First-principles data

Task: estimate the r²SCAN+rVV10 result for the band of the bend of SiH bonded to Ge and two Si (2 modes per cell) at the reacting site before the step SiH2Cl* → SiH* + HCl(g) (at two bonded surface atoms (Ge-SiH2Cl and Ge-H)) on otherwise H-terminated Si(110) (1.3 nm² cell).
Answer: lowest harmonic frequency in the band 623 1/cm and highest harmonic frequency in the band 633 1/cm

Task: estimate the r²SCAN+rVV10 result for the band of the bend of OH bonded to Si (mixed with the rock of CH2 bonded to C and N; rock of CH3 bonded to C; the 2nd highest in wavenumber of 3 such; 2 modes per cell) at the reacting site after the step O-H* + Hf(NEtMe)4 → O-Hf(NEtMe)3* + HNEtMe on SiO₂ (amorphous, surface OH: 4.1 nm⁻²) (1.5 nm² cell) (remark: such values missed their lab check in r2SCAN+rVV10; one small patch, and a learned potential made the glass; the product may have lower forms).
Answer: lowest harmonic frequency in the band 1160 1/cm and highest harmonic frequency in the band 1168 1/cm

Q: What does r²SCAN+rVV10 give for the band of the symmetric N-C stretch of CH3 bonded to N (mixed with the rock of CH3 bonded to N; 3 modes per cell) at the reacting site after the step N-H* + Hf(NMe2)4 → N-Hf(NMe2)3* + HNMe2 on β-phase Si₃N₄ (0001) surface with areal densities of 6.0 NH₂/nm² and 6.0 NH/nm² (1.5 nm² cell) (remark: such values missed their lab check in r2SCAN+rVV10; the product may have lower forms)?
A: The lowest harmonic frequency in the band is 962 1/cm and the highest harmonic frequency in the band is 997 1/cm.